Calculated properties

Compound  Space group  Case  Functional  Remark  Result  lab value
Zr2PtCu  P4/mmm  -  EAM (force field)  -  volume 18.0 Å³/atom  -
(11-20) TiNbCN surface  R3m  d_slab = 7.7 Å  PBEsol  -  calculated band gap 0.00 eV  -
InTe (indium(II) telluride)  -  atomically thin sheet  PBE  -  ionization energy 5.43 eV  -
RuCuAl4  P4/mmm  -  PBE  -  density of states within about 0.4 eV of the Fermi level 0.382 states/eV per atom; shear modulus (Hill average) 52.52 GPa; Young's modulus (Hill average) 135.4 GPa; elastic constant C11 193.2 GPa; elastic constant C12 36.79 GPa; elastic constant C13 62.42 GPa  -
HfZr2TiSO7  C2  -  PBEsol  doubtful  hole mass (harmonic mean over directions) 1.287 m_e  -
InGaNAs  -  (11-20)-oriented film, slab thickness of about 7 Å, surface indexed in the ordered cell  r2SCAN  -  electron affinity 4.43 eV  -
SiC3  P-4m2  -  PBEsol  -  density 3.349 g/cm³; mean distance to the nearest neighbour 1.685 Å; mean distance from C to its 4 nearest neighbours 1.702 Å; mean distance from Si to its 4 nearest neighbours 1.831 Å  -
ScMn2AlC  P4/mmm  -  PBEsol  -  volume 12.6 Å³/atom  -
ZnO  F-43m  neutral Zn interstitial, 32-atom cell, Zn-rich  PBE  -  formation energy 3.36 eV  -
SiC  Cm  (010) surface, 8.4 Å film  PBE  -  work function 4.86 eV  SiC (4H, P63mc): work function 4.5 eV
Ba2SrTi3O9  Pm  neutral barium vacancy (VBa) (site 1 of 2), 30-atom supercell, referenced to the pure elements  PBEsol  doubtful  formation energy 8.98 eV  -
(10-10) ScInGa2O6 surface  P-3m1  d_slab = 8.6 Å  PBEsol  -  surface energy 1.03 J/m2  -
AlInP2  P-4m2  -  r2SCAN  -  bulk modulus 80 GPa  -
(100) SnSiO4 surface  P-42_1m  d_slab = 8.9 Å  HSE06@PBE  -  electron affinity 5.27 eV  -
(100) Ti2Pt2AlAs surface  Pmn2_1  d_slab = 7.7 Å  PET-OMAD-S (machine-learned potential)  -  surface energy 1.79 J/m2  -
MgSc2Ga2  P4/mbm  -  revPBE  doubtful: it includes the strain energy of another functional's geometry  formation energy -0.47 eV/atom  -